Crystal	Space group	System	Theory	Remark	Result	measured
rhombohedral ZnGeSe$_3$	No. 148	-	MACE-MPA-0 (machine-learned potential)	-	C44 2.04 GPa; VRH Poisson's ratio 0.350	-
hexagonal Zr$_2$CAs	No. 194	on the lattice of Ti2CAs	DFT-r2SCAN	-	DOS within ~0.2 eV of E$_F$ 0.507 states/eV per atom	-
rhombohedral InGaAl2N4	R3m	-1.2% biaxial strain in the (0001) plane	DFT-r2SCAN	-	a 3.179 Å; lattice parameter c 32.04 Å; ρ$_{calc}$ 5.233 g cm⁻³; ⟨d$_{NN}$⟩ 1.918 Å; shortest Ga nearest-neighbour distance 1.914 Å; distance from Ga to its farthest first-shell neighbor 1.956 Å	-
orthorhombic RhNiAl$_2$	No. 51	-	DFT-PBEsol	-	ρ$_{calc}$ 7.153 g cm⁻³; ⟨d$_{NN}$⟩ 2.497 Å; a 4.160 Å; lattice constant b 2.892 Å; lattice parameter c 8.319 Å; shortest Rh–X distance (X any atom) 2.533 Å	-
BaMgB2O5	C2	+1% biaxial strain in the (100) plane, other dimensions held	DFT-r2SCAN	without LO-TO splitting	top zone-centre optical mode 1370 cm^-1	-
cubic AlKCs2Cl6	Fm-3m	-	HLE17	-	computed bandgap 5.68 eV	-
Cd2Mg3S3Se2	Imm2	-	DFT-r2SCAN	-	m$_e$* 0.22 m_0	-
orthorhombic La$_6$SnPbO$_4$	No. 65	-	DFT-r2SCAN	-	mean atomic volume 23.9 Å³ per atom	-
Li2Pb2Se3	C2/m	-	DFT-r2SCAN	-	formation energy per atom -0.96 eV atom⁻¹	-
cubic Cs$_2$NaHgF$_6$	No. 225	at 4 GPa	DFT-PBEsol	-	lowest zone-center optical phonon frequency (negative if imaginary) 73.10 cm^-1	-
hexagonal V$_4$SnO$_2$Se	No. 187	-	MS2	doubtful: it includes the strain energy of another functional's geometry	formation energy per atom -0.98 eV atom⁻¹	-
monoclinic magnesium orthostannate	No. 12	-	DFT-r2SCAN	-	lowest zone-center optical phonon frequency (negative if imaginary) 171.8 cm^-1; average ε$_∞$ 3.134; long-wavelength refractive index n$_∞$ averaged over polarisation directions 1.770	-
Ti2Mo2C3	C2/m	-	DFT-r2SCAN	-	DOS within ~0.2 eV of E$_F$ 0.362 states/eV per atom	-
rhombohedral Pb$_3$Ge$_4$S$_3$Se$_4$	No. 160	-	BEEF-vdW	-	m$_e$* 0.30 m_0	-
trigonal Ba$_3$Mg$_2$Cu$_2$As$_4$	No. 164	-	r2SCAN+D3(BJ)	-	computed minimum direct band gap 0.880 eV	-
cubic Mn$_3$Ir	No. 221	-	LAK	-	DOS within ~0.2 eV of E$_F$ 0.578 states/eV per atom; Fermi velocity averaged over the Fermi surface 4.225 10⁵ m/s; spin polarization near E$_F$ -12.01 %; maximum site-projected spin moment 4.081 μB	ordered moment = 2.6 μB (L12 (AuCu3 type), for Mn)
LiRhS2	P-3m1	+1.5% shear strain between [0001] and [1-100]	DFT (LDA)	-	elastic strain energy 0.386 meV/atom; τ 0.550 GPa	-
Al5N2PAs2	R3m	at 8 GPa	PBE0	-	computed bandgap 0.40 eV	-
PdPt5Cu2	I4/mmm	-	DFT (LDA)	doubtful: it includes the strain energy of another functional's geometry	formation energy per atom -0.09 eV atom⁻¹	-
hexagonal YTi$_2$Al$_6$	No. 191	-	MS-B86bl	-	DOS within ~0.2 eV of E$_F$ 0.516 states/eV per atom	-
CuSi	Immm	-	AM05	-	mean atomic volume 13.7 Å³ per atom	-
rhombohedral KHSe	No. 160	-	HSE03	-	Debye characteristic temperature from elastic data 157.3 K	-
tetragonal Ti$_3$RuRh$_2$	No. 123	-	DFT-r2SCAN	-	formation energy per atom -0.80 eV atom⁻¹	-
CuSi2P3	Imm2	-	AM05	-	mean atomic volume 17.9 Å³ per atom	-
EuCo2Ge2	I4/mmm	-	DFT-HSE06	-	mean atomic volume 16.7 Å³ per atom	-
cubic TaNi$_2$Sn	No. 225	-	RPA@PBEsol	doubtful: it includes the strain energy of another functional's geometry	formation energy per atom -0.22 eV atom⁻¹	-
orthorhombic Cu$_2$SnTe$_3$	No. 44	-1.6% biaxial strain in the (001) plane	DFT-PBEsol	-	DOS within ~0.2 eV of E$_F$ 0.167 states/eV per atom; elastic strain energy 2.794 meV/atom; mean biaxial stress (tension positive) -1.009 GPa	-
tetragonal CsRbLi$_2$Te$_2$	No. 99	-	DFT-PBEsol	-	Debye characteristic temperature from elastic data 161.9 K	-
orthorhombic Na$_2$PbCl$_4$	No. 65	-	DFT-PBEsol	-	lowest zone-center optical phonon frequency (negative if imaginary) 40.83 cm^-1; average ε$_∞$ 3.111; long-wavelength refractive index n$_∞$ averaged over polarisation directions 1.764	-
CsNbS2	P-6m2	-	HSE03	-	computed bandgap 0.47 eV	-
W2MoB2	P4/mbm	-	DFT-r2SCAN	-	formation energy per atom -0.32 eV atom⁻¹	-
tetragonal W$_4$C$_3$	No. 139	-	DFT-HSE06	-	DOS within ~0.2 eV of E$_F$ 0.309 states/eV per atom	-